Computed values

compound  theory  remark  RI at 633 nm
glassy In-Ge-O (cation ratio In:Ge = 75:25)  r2SCAN with HSE06's shift  a learned potential made the glass  2.040